Computed values

| compound | space group | case | method | remark | result |
|---|---|---|---|---|---|
| monoclinic HfO2 | P21/c | N on O's site next to Si on Hf's site, charge 0, spin 1/2, on the O site with 4 Hf at a mean 2.20 Å, about C1 symmetry, nucleus: O with 3 Hf at 2.06 to 2.15 Å, 2.39 Å from the atom with the most spin | HSE06 hybrid DFT | this charge is never the stable one | principal ¹⁷O hyperfine value (smallest in size) -26.1 MHz; principal ¹⁷O hyperfine value (middle in size) -26.4 MHz; principal ¹⁷O hyperfine value (largest in size) -101 MHz; core-polarization part of the isotropic ¹⁷O hyperfine coupling 20.9 MHz |
| Zr(NMe2)4 adsorbed on bare α-Al2O3(0001) | - | molecular adsorption, coverage 0.73 nm⁻² | r²SCAN+rVV10 | not checked against measurements | adsorption energy (negative if bound) -6.40 eV |
| the reaction C2H2* → CHC* + H* on Si-terminated tetragonal MoSi2(112) | - | - | harmonic transition-state theory on optB88-vdW//rev-vdW-DF2 | the same calculation in rev-vdW-DF2 missed its lab check on barriers | log10 of the forward rate constant in s⁻¹ (200 °C) 4.1; log10 of the forward rate constant in s⁻¹ (300 °C) 5.7; log10 of the forward rate constant in s⁻¹ (400 °C) 6.9; log10 of the backward rate constant in s⁻¹ (300 °C, per site at unit coverages) 2.4; log10 of the reaction probability per collision from the gas (300 °C) 0.0 |
| the reaction Al(N(CH3)2)3* + TiCl4* → Al(N(CH3)2)3Cl* + TiCl3* on Al-terminated γ-TiAl(110) | - | - | harmonic transition-state theory on rev-vdW-DF2 | this method missed its lab check on barriers | log10 of the forward rate constant in s⁻¹ (200 °C, per site at unit coverages) 1.7; log10 of the forward rate constant in s⁻¹ (300 °C, per site at unit coverages) 3.8; log10 of the forward rate constant in s⁻¹ (400 °C, per site at unit coverages) 5.2; log10 of the backward rate constant in s⁻¹ (300 °C, per site at unit coverages) 7.4 |
| CH adsorbed on Rh(111) precovered with 4.0 N per nm² | - | 1.01 nm² cell | rev-vdW-DF2 | this method missed its lab check on clean surfaces | formation energy (against CH4(g) and H2(g)) 0.89 eV; change in adsorption energy from the clean surface (positive if weaker) 0.30 eV |
| SiCl3F* dissociation to SiCl2F* + Cl* over the Ru/Si-terminated CsCl-type RuSi(110) slab | - | - | harmonic transition-state theory on optB88-vdW//rev-vdW-DF2 | the same calculation in rev-vdW-DF2 missed its lab check on barriers; DFT didn't follow the whole path | log10 of the forward rate constant in s⁻¹ (200 °C) 4.6; log10 of the forward rate constant in s⁻¹ (300 °C) 5.9; log10 of the forward rate constant in s⁻¹ (400 °C) 6.8; log10 of the backward rate constant in s⁻¹ (300 °C, per site at unit coverages) -1.7; log10 of the reaction probability per collision from the gas (300 °C) -6.3 |
| amorphous In_1Ga_1Zn_4O_x | - | - | DD-PBE0 | a learned potential made the glass | electronic dielectric constant 3.67 |
| TiO2:Sn (rutile, 1 Sn_Ti in 16 f.u.) | - | stress-free, space group Cm, the ideal rutile cell's axes a ≤ b, single domain at 0 K and fixed strain | GGA-PBEsol | the same calculation in r2SCAN+rVV10 missed its lab check; a very soft mode makes the permittivity uncertain along one axis; functionals disagree over twofold along one direction; functionals disagree on whether it's polar; the cell is polar, so this may be a frozen ferroelectric's response; undoped rutile TiO2 comes out much too soft | lowest principal static permittivity 236; middle principal static permittivity 920; highest principal static permittivity 2350 |
| orthorhombic Ta3N5 | - | point defect O_N, site 8f (3 × Ta, mean bond length 2.01 Å) | r²SCAN with HSE06 band edges | a further charge may be stable; this method missed its lab check | highest stable charge 1 e; lowest stable charge 0.00 e |
| Si(001) surface with a 2×1 surface unit cell and Cl termination | - | reaction GeH4(g) + Cl* → GeH3* + HCl(g) (exchange with a surface group; the two bonds swap partners) at a surface Ge atom next to Ge, A = 2.36 nm² per surface cell | ωB97M-V//r²SCAN+rVV10 | not checked against measurements | activation barrier (from the adsorbed state) 1.59 eV; transition-state energy (relative to the separated reactants) 1.42 eV; reverse barrier (from the adsorbed products) 1.33 eV |
| amorphous Si3N4 slab terminated by F (4.3 per nm²) and NH (4.3 per nm²) | - | reaction N-H* + SiMe3(NMe2) → N-SiMe3* + HNMe2 (SiMe3(NMe2) = (dimethylamino)trimethylsilane), at a gas pressure of 10 Pa, in a 1.16 nm² simulation cell | transition-state theory on r²SCAN+rVV10 | this method missed its lab check on sticking probabilities; its edge-sharing tetrahedra may be unusually reactive; one patch of a glass that a learned potential made; the slab has a lower form | log10 of the net rate per site in s⁻¹, ignoring competing reactions (150 °C) -8.5; log10 of the net rate per site in s⁻¹, ignoring competing reactions (250 °C) -7.3; log10 of the net rate per site in s⁻¹, ignoring competing reactions (350 °C) -6.5; log10 of the net rate per site in s⁻¹, ignoring competing reactions (450 °C) -5.9 |
| Si-O bond breaking by liquid water in a cluster model of HSQ (SiH2(OSiH3)-OSiH3) | - | associative mechanism, in pure water, 3 extra water molecules treated explicitly | LC-ωPBE-D3(BJ)/SMD//B3LYP-D4 | this method missed its lab check; the change with temperature is unreliable | log10 of the Eyring rate per bond in s⁻¹ (80 °C, in pure water) 0.7; log10 of the Eyring rate per bond in s⁻¹ (160 °C, in pure water) 1.3 |
| oxygen vacancy near the a-ZrO2/a-Al2O3 interface | - | 5.2 Å into the amorphous Al2O3 from interface 1, total charge +1, reaction: H in the O vacancy → the vacancy + H on a nearby anion | r2SCAN meta-GGA | one path at one site in one model; not checked against measurements | forward barrier 1.49 eV; reverse barrier 0.87 eV; reaction energy (final less initial state) 0.63 eV |
| Li-site Na at the (11-20) 180° domain boundary in R3c LiNbO3 | - | Y-wall geometry, charge state 0, defect at (0.25, 0.25, 0.25) in the paraelectric parent's rhombohedral setting, one defect per 82 Å² of wall area | r²SCAN+rVV10 | not checked against measurements | barrier for the wall to step through the defect (easier direction) 0.160 eV; barrier for the wall to step through the defect (harder direction) 0.208 eV; highest overall climb for the wall to pass the defect (easier direction) 0.237 eV; highest overall climb for the wall to pass the defect (harder direction) 0.260 eV; barrier for the same area of wall without the defect 0.212 eV |
| Tl | Im-3m | r2SCAN-relaxed structure | r²SCAN + Boltzmann transport with a constant mean free path | not checked against measurements; the lattice has imaginary phonons at 295 K in one or more functionals | transverse orbital magnetoresistance Δρ/ρ (averaged over three axes, with field times mean free path at 100 T nm) 0.83 %; transverse orbital magnetoresistance Δρ/ρ (averaged over three axes, with field times mean free path at 1000 T nm) 20 %; longitudinal orbital magnetoresistance Δρ/ρ (averaged over three axes, with field times mean free path at 100 T nm) 0.68 %; longitudinal orbital magnetoresistance Δρ/ρ (averaged over three axes, with field times mean free path at 1000 T nm) 10 % |
| loss of one Cl atom from adsorbed SiCl(CH3)3 to the Ni(111) surface, leaving Si(CH3)3* and Cl* | - | - | harmonic transition-state theory on rev-vdW-DF2 | this method missed its lab check on barriers | log10 of the forward rate constant in s⁻¹ (200 °C) 4.8; log10 of the forward rate constant in s⁻¹ (300 °C) 6.0; log10 of the forward rate constant in s⁻¹ (400 °C) 6.9; log10 of the backward rate constant in s⁻¹ (300 °C, per site at unit coverages) -0.1; log10 of the reaction probability per collision from the gas (300 °C) -5.2 |
| O vacancy with 2 added H atoms near the amorphous Al2O3/amorphous InGaZnO4 interface | - | distance from interface 2 into the amorphous InGaZnO4: 1.6 Å | HISS | one site in one model; the glass itself may hold the carrier; the passivant doesn't stay bonded at the defect; a nearby site is lower; a lower state of another sort isn't counted; includes a wider rearrangement of the stack; an unsure charge correction; the same calculation in HSE06 missed its lab check | transition level above valence band of amorphous InGaZnO4 (+4/+2) 3.00 eV |
| amorphous InGaZnO_x (In/Ga/Zn molar ratio 1/2/1) | - | O atom (bonded to 2 In and 1 Ga; 3.38 Å from the defect) at interstitial H (charge -1; as H on metal; nearest metals In at 1.8 Å, In at 2.6 Å, In at 3.2 Å, In at 3.4 Å and Ga at 3.4 Å) | HSE06 on r²SCAN geometries | such values missed their lab check; a learned potential made the glass; usually not the lowest form at this charge | quadrupole coupling C_Q of ¹⁷O 5.47 MHz |
| amorphous SiO2 with 4.1 OH/nm² | - | reaction O-[C3H9Si]* + HfCp2Me2 → O-Hf(C5H5)2Me* + [C3H9Si]Me (HfCp2Me2 = bis(cyclopentadienyl)dimethylhafnium) at a full inhibitor layer of (dimethylamino)trimethylsilane (bound by SiMe3(NMe2) + H* → SiC3H9* + C2H7N; 2.8 per nm²), at a gas pressure of 10 Pa, in a 1.45 nm² simulation cell | transition-state theory on optB88-vdW//r²SCAN+rVV10 | not checked against measurements; a higher saddle may lie on the way; from a constrained structure, not a true saddle; one patch of a glass that a learned potential made; the slab has a lower form; with estimated vibrations | log10 of the rate constant of the reaction from the adsorbed state in s⁻¹ (250 °C) -16.6 |
| [GeF(OH)4]⁻(aq) | - | trigonal-bipyramidal geometry, singlet state | B3LYP-D4/C-PCM with no outer waters | - | highest harmonic wavenumber 3800 cm-1 |
| amorphous InGaZnO4 | - | 11 O atoms (those within 4 Å of the defect) at an O vacancy (charge 0; the missing O was bonded to 3 In and 1 Zn; nearest metals Zn at 1.6 Å, In at 1.6 Å, In at 2.3 Å, In at 2.5 Å and Ga at 3.6 Å) | r2SCAN meta-GGA | not checked against measurements; a learned potential made the glass | mean initial-state O 1s binding-energy shift (relative to the same atoms without the defect) 0.09 eV |
| clean (110) surface of molybdenum | - | reaction [C5H7O2]* + Hf(NMe2)4 → NMe2* + [C5H7O2]Hf(NMe2)3* (Hf(NMe2)4 = tetrakis(dimethylamido)hafnium) at a full inhibitor layer of acetylacetone (enol) (bound by Hacac → C5H7O2* + ½ H2; 3.3 per nm²), at a gas pressure of 10 Pa, in a 1.54 nm² simulation cell | transition-state theory on r²SCAN+rVV10 | not checked against measurements; a higher saddle may lie on the way; an unconfirmed saddle; the product can fall back, so it assumes a further step that takes 1 s; with estimated vibrations | log10 of the net rate per site in s⁻¹, ignoring competing reactions (150 °C) -32.7; log10 of the net rate per site in s⁻¹, ignoring competing reactions (250 °C) -30.1; log10 of the net rate per site in s⁻¹, ignoring competing reactions (350 °C) -28.3 |
| dissociation of gas-phase ZrI2⁺ into ZrI⁺ and I | - | - | ωB97M-V//ωB97X-D3(BJ) | not checked against measurements | dissociation energy at 0 K 3.18 eV |
| the gas-phase dissociation MgH(NHMe)⁺ → MgH + NHMe⁺ (rearranged) | - | - | ωB97M-V//ωB97X-D3(BJ) | not checked against measurements | dissociation energy at 0 K 1.46 eV |